Task: estimate the HSE06+BSE result for tetragonal NbCaNO2 (P4mm).
Answer: binding energy E_b of the lowest-energy direct exciton 0.560 eV, optical gap (lowest bright exciton) 2.860 eV and RI at 589 nm (incl. excitons) 2.257